Q: What does DFT-r2SCAN give for one O atom captured by the Ta monovacancy in CTa2 in P-3m1 (5 Ta and 1 C around the O atom, C of the host moved out of lattice position)?
A: The smallest ħω of the three localized O modes in a rigid host lattice is 54 meV, the O vibrational energy ħω (middle of three modes, frozen host lattice) is 55 meV and the highest O vibrational frequency ħω in the rigid-lattice approximation is 57 meV.

Q: What does DFT-r2SCAN give for an O interstitial in Si2Zr in Cmcm (lowest-energy site, O coordinated by 1 Si and 1 Zr)?
A: The smallest ħω of the three localized O modes in a rigid host lattice is 26 meV, the O vibrational energy ħω (middle of three modes, frozen host lattice) is 64 meV and the highest O vibrational frequency ħω in the rigid-lattice approximation is 92 meV.